With r²SCAN, we obtain for CaNi6Ge4 (#187) a mean Bader charge (Ca) of 1.35 e, a mean Bader charge (Ni) of -0.15 e and a mean Bader charge (Ge) of -0.11 e.

With r²SCAN, we obtain for HfZrCuGe4 (#63) a mean Bader charge (Hf) of 1.51 e, a mean Bader charge (Zr) of 1.52 e, a mean Bader charge (Cu) of -0.16 e and a mean Bader charge (Ge) of -0.72 e.

Calculations on Ir2PtB2 (#139) with r²SCAN yield a mean Bader charge (Ir) of -0.31 e, a mean Bader charge (Pt) of -0.32 e and a mean Bader charge (B) of 0.47 e.

With r²SCAN, we obtain for Y2CuZn (P4/mmm) a mean Bader charge (Y) of 1.50 e, a mean Bader charge (Cu) of -1.54 e and a mean Bader charge (Zn) of -1.46 e.

Calculations on EuRuRhGe2 (#119) with r²SCAN yield a mean Bader charge (Eu) of 1.42 e, a mean Bader charge (Ru) of -0.51 e, a mean Bader charge (Rh) of -0.67 e and a mean Bader charge (Ge) of -0.12 e.

Calculations on La2NiAu (Pmc21) with r²SCAN yield a mean Bader charge (La) of 1.30 e, a mean Bader charge (Ni) of -1.09 e and a mean Bader charge (Au) of -1.50 e.

With r2SCAN+rVV10, we obtain for Na2LiTlCl4 (#63) a mean Bader charge (Na) of 0.88 e, a mean Bader charge (Li) of 0.89 e, a mean Bader charge (Tl) of 0.75 e and a mean Bader charge (Cl) of -0.85 e.

With r²SCAN, we obtain for Sc2Pd5Ag (Pbam) a mean Bader charge (Sc) of 1.65 e, a mean Bader charge (Pd) of -0.61 e and a mean Bader charge (Ag) of -0.26 e.

Calculations on Ca2TiNbN4 (#10) with r²SCAN yield a mean Bader charge (Ca) of 1.38 e, a mean Bader charge (Ti) of 2.00 e, a mean Bader charge (Nb) of 2.27 e and a mean Bader charge (N) of -1.76 e.

With r²SCAN, we obtain for KNaSO4 (#156) a mean Bader charge (K) of 0.88 e, a mean Bader charge (Na) of 0.91 e, a mean Bader charge (S) of 4.07 e and a mean Bader charge (O) of -1.47 e.

Calculations on Nb12IrAl3 (Pmmm) with r²SCAN yield a mean Bader charge (Nb) of 0.24 e, a mean Bader charge (Ir) of -2.16 e and a mean Bader charge (Al) of -0.26 e.

With r²SCAN, we obtain for Ag2Zn3 (R-3m) a mean Bader charge (Ag) of -0.18 e and a mean Bader charge (Zn) of 0.12 e.

With r²SCAN, we obtain for Th2OsInPb (#11) a mean Bader charge (Th) of 1.49 e, a mean Bader charge (Os) of -2.11 e, a mean Bader charge (In) of -0.19 e and a mean Bader charge (Pb) of -0.68 e.

With r²SCAN, we obtain for Na3Cr2P3S12 (#14) a mean Bader charge (Na) of 0.89 e, a mean Bader charge (Cr) of 1.41 e, a mean Bader charge (P) of 1.62 e and a mean Bader charge (S) of -0.86 e.

Calculations on MnPd3In2 (#123) with r²SCAN yield a mean Bader charge (Mn) of 0.86 e, a mean Bader charge (Pd) of -0.69 e and a mean Bader charge (In) of 0.61 e.

With r²SCAN, we obtain for Rh4GaSi3 (#146) a mean Bader charge (Rh) of -0.73 e, a mean Bader charge (Ga) of 0.67 e and a mean Bader charge (Si) of 0.75 e.

With r²SCAN, we obtain for K4BaSi3O9 (#40) a mean Bader charge (K) of 0.86 e, a mean Bader charge (Ba) of 1.62 e, a mean Bader charge (Si) of 3.31 e and a mean Bader charge (O) of -1.66 e.

Calculations on Ti2Au2In (P4/mbm) with r²SCAN yield a mean Bader charge (Ti) of 1.45 e, a mean Bader charge (Au) of -1.46 e and a mean Bader charge (In) of 0.02 e.

With r2SCAN+U, we obtain for Ba3Fe2AlO9 (P-3m1) a mean Bader charge (Ba) of 1.58 e, a mean Bader charge (Fe) of 1.92 e, a mean Bader charge (Al) of 2.58 e and a mean Bader charge (O) of -1.24 e.

With r2SCAN+rVV10, we obtain for KAgZrTeSe2 (P21/m) a mean Bader charge (K) of 0.81 e, a mean Bader charge (Ag) of 0.06 e, a mean Bader charge (Zr) of 1.99 e, a mean Bader charge (Te) of -0.66 e and a mean Bader charge (Se) of -1.10 e.

With r2SCAN+rVV10, we obtain for La6Sb3As2Te (#12) a mean Bader charge (La) of 1.61 e, a mean Bader charge (Sb) of -1.62 e, a mean Bader charge (As) of -1.74 e and a mean Bader charge (Te) of -1.33 e.

With r²SCAN, we obtain for MgAg6Al2 (#15) a mean Bader charge (Mg) of 1.57 e, a mean Bader charge (Ag) of -0.64 e and a mean Bader charge (Al) of 1.13 e.

With r²SCAN, we obtain for PbInIO6 (#149) a mean Bader charge (Pb) of 1.57 e, a mean Bader charge (In) of 2.00 e, a mean Bader charge (I) of 3.59 e and a mean Bader charge (O) of -1.19 e.

Calculations on CsEuBrCl2 (P4/mbm) with r2SCAN+rVV10 yield a mean Bader charge (Cs) of 0.87 e, a mean Bader charge (Eu) of 1.56 e, a mean Bader charge (Br) of -0.80 e and a mean Bader charge (Cl) of -0.82 e.